Simulation summary

| crystal | space group | system | theory | remark | result |
|---|---|---|---|---|---|
| PbO-type iron monotelluride | - | atomically thin sheet, number of layers: 3 | rev-vdW-DF2 | - | net magnetization 0.98 μB per atom |
| GaAlNP | P3m1 | (11-20) surface, 8.9 Å film | DFT-LDA | - | E_vac − E_CBM 4.87 eV |
| BiSbTa2Se8 | - | atomically thin sheet | DFT (PBEsol) | - | work function φ 5.60 eV |
| monoclinic GeSSe | P2/m, #10 | atomically thin sheet, number of layers: 2 | DFT (r2SCAN) | - | E_vac − E_CBM 5.84 eV |
| (110) zincblende indium(III) phosphide surface | F-43m, #216 | slab thickness = 6.2 Å | DFT (PBEsol) | - | ⟨dNN⟩ 2.529 angstrom; separation of the film's two opposite outermost atomic planes 4.612 angstrom; minimum atomic pair distance r_min 2.512 angstrom |
| tetragonal Ru2CeSi2 | I4/mmm, #139 | - | DFT (PBE) | - | net magnetization 0.11 μB per atom |
| monoclinic BiSc2SbSe4Te2 | Cm, #8 | - | PBE+D3(BJ) | doubtful | electron band mass 0.67 m_0 |
| triclinic AlGa5P6 | P1, #1 | neutral Cu at an interstitial site (Cu_i), calculated in a cell of 24 atoms | DFT (PBE) | - | largest atomic shift in the host crystal 0.072 angstrom |
| (100) tetragonal In3ScTe4 surface | I-42m, #121 | slab thickness = 12.4 Å | DFT (PBE) | doubtful: it includes the strain energy of another functional's geometry | specific surface energy 0.06 J m-2 |
| (001) monoclinic CoIrSi2 surface | P2_1, #4 | slab thickness = 4.6 Å | DFT (PBEsol) | - | work function φ 4.84 eV |
| tetragonal strontium tungsten oxide | I4_1/amd, #141 | vanadium dopant on a W site, x_V = 25% | DFT (PBEsol) | - | net spin magnetization integrated over the cell 1 μ_B; maximum local spin moment 0.210 μ_B |
| rhombohedral Ge2Si5 | R3m, #160 | neutral Si vacancy (V_Si) (site 4 of 10), calculated in a cell of 42 atoms | DFT (PBE) | - | calculated energy gap between occupied and unoccupied states 0.000 eV |
| CaSO4 | F-43m | (110) surface, 9.1 Å film | WC | doubtful: it includes the strain energy of another functional's geometry | specific surface energy 0.38 J m-2 |
| (010) monoclinic TiZrS4 surface | P2_1/m, #11 | slab thickness = 5.5 Å | DFT (PBEsol) | - | E_vac − E_CBM 5.65 eV |
| orthorhombic Zn5S2Se2Te | Imm2, #44 | - | DFT (PBEsol) | - | K0 66 GPa |
| tetragonal thallium indium selenide | - | - | DFT (r2SCAN) | - | mh* (harmonic average over directions) 0.561 m_0 |